According to rev-vdW-DF2, the reaction HI* → H* + I* on Ir(111) precovered with 5.8 I per nm² (1.03 nm² cell) (remark: this method missed its lab check on clean surfaces' barriers) has an activation barrier from the adsorbed reactant of 0.14 eV and a reverse activation barrier from the separately adsorbed products of 1.05 eV.

At the optB88-vdW//rev-vdW-DF2 level, the reaction Ru(cymene)(chd)* → Ru(cymene)* + chd* on Ru(0001) precovered with 5.0 O per nm² (1.59 nm² cell, chd: 1,3-cyclohexadiene, cymene: p-cymene) (remark: the same calculation in rev-vdW-DF2 missed its lab check on clean surfaces' barriers; the barrier may be too high, as the path starts above the reactants' lowest state; the path may rise further; only an estimate, as no saddle converged) shows an activation barrier from the adsorbed reactant of 1.58 eV.

According to optB88-vdW//rev-vdW-DF2, the reaction Ru(Me-amd)2(CO)2* → Ru(CH3NC(CH3)NCH2)(Me-amd)(CO)2* + H* on Al-terminated RuAl(100) precovered with 14.9 Al per nm² (1.61 nm² cell, Me-amd: N,N'-dimethylacetamidinate) (remark: the same calculation in rev-vdW-DF2 missed its lab check on clean surfaces' barriers; the surface itself rearranges; the layer is metastable) has an activation barrier from the adsorbed reactant of 1.54 eV and an energy of the transition state relative to the gas-phase reactant of -0.99 eV.

At the optB88-vdW//rev-vdW-DF2 level, loss of the acetylacetonate ligand from Al(acac)(CH3)* giving Al(CH3)* + acac* on Pt(111) (acac: acetylacetonate) (remark: the same calculation in rev-vdW-DF2 missed its lab check; DFT didn't follow the whole path) shows an activation barrier from the adsorbed reactant of 1.51 eV.

According to rev-vdW-DF2, the dissociation of adsorbed CH3CH2I into adsorbed CH3CHI and H on F-precovered Mo(110) (10.7 F atoms per nm²) (1.12 nm² cell) (remark: this method missed its lab check on clean surfaces' barriers; the layer has a lower arrangement that the search missed; the layer rearranges into a higher form than its reference, and a lower one may exist) has an activation barrier from the adsorbed reactant of 1.21 eV.

According to RPBE//rev-vdW-DF2, CH3CH2I(a) → CH2CH2I(a) + H(a) on Rh(111) precovered with 1.3 hexafluoroacetylacetonato ligands/nm² (1.57 nm² cell, hfac: hexafluoroacetylacetonate) (remark: further bonds break past the saddle) has an activation barrier from the adsorbed reactant of 1.02 eV.

At the RPBE//rev-vdW-DF2 level, the reaction Hf(CH3O)(MeCp)2(CH2)* → Hf(CH3O)(MeCp)2* + CH2* on Si-terminated HfSi(210) (axes b < c < a) shows an activation barrier from the adsorbed reactant of 1.10 eV.

According to rev-vdW-DF2, cleavage of ZrHCl3* into ZrCl3* + H* on a D0₂₃ ZrAl3(110) slab terminated by Al (remark: this method missed its lab check) has an activation barrier from the adsorbed reactant of 0.72 eV.

According to rev-vdW-DF2, CH2CHC* → CHCHC* + H*, Al/Cu-terminated θ-CuAl2(101) (remark: this method missed its lab check; the surface itself rearranges) has an activation barrier from the adsorbed reactant of 1.17 eV.

At the rev-vdW-DF2 level, CH3C(CH2)NC(CH2)NC(CH2)CH3* dissociating to CH3C(CH)NC(CH2)NC(CH2)CH3* + H* on Al/Cu-terminated η2-CuAl(001) (b < c < a) (remark: this method missed its lab check) shows an activation barrier from the adsorbed reactant of 1.05 eV.

At the RPBE//rev-vdW-DF2 level, the reaction Ti(N(CH3)2)2Cl2* → Ti(N(CH3)2)2Cl* + Cl* on Si/Ti-terminated C54-TiSi2(131) (axes a < b < c) (remark: the saddle has no imaginary mode on a rigid slab; it probably has a faster way to split) shows an activation barrier from the adsorbed reactant of 0.33 eV and an energy of the transition state relative to the gas-phase reactant of -0.58 eV.

At the r2SCAN+rVV10//rev-vdW-DF2 level, the reaction Al(N(CH3)2)3* → Al(N(CH3)2)2* + N(CH3)2* on Al/Ni-terminated NiAl(110) precovered with 1.2 iPr-amd per nm² (1.64 nm² cell, iPr-amd: N,N'-diisopropylacetamidinate) (remark: the same calculation in rev-vdW-DF2 missed its lab check on clean surfaces' barriers) shows an activation barrier from the adsorbed reactant of 0.86 eV and an energy of the transition state less that on the clean surface, both relative to the gas of 1.00 eV.

According to rev-vdW-DF2, the bond-scission step SiI2N(C(CH3)(NCH3))(CH3)* -> SiIN(C(CH3)(NCH3))(CH3)* + I* on Ni/Si-terminated NiSi(010) in the b < a < c axis setting (remark: this method missed its lab check) has an activation barrier from the adsorbed reactant of 0.03 eV.

According to optB88-vdW//rev-vdW-DF2, the reaction Sc(CH3C(O)CHC(CH2)O)* → Sc* + CH3C(O)CHC(CH2)O* on Sc/Si-terminated ScSi(010) (axes c < a < b) (remark: the same calculation in rev-vdW-DF2 missed its lab check; the saddle has no imaginary mode on a rigid slab) has an activation barrier from the adsorbed reactant of 1.86 eV.

At the r2SCAN+rVV10//rev-vdW-DF2 level, the reaction SiH2N(CH3)2* → SiHN(CH3)2* + H* on Mo/Si-terminated tetragonal MoSi2(110) (remark: the same calculation in rev-vdW-DF2 missed its lab check) shows an activation barrier from the adsorbed reactant of 0.33 eV.

According to rev-vdW-DF2, SiH3Cl* → SiH3* + Cl*, Co/Si-terminated CoSi(100), 0.6 iPr-dad nm⁻² precoverage (1.56 nm² cell, iPr-dad: 1,4-diisopropyl-1,4-diazabutadiene) (remark: this method missed its lab check on clean surfaces' barriers; it may split as it lands) has an activation barrier from the adsorbed reactant of 0.38 eV.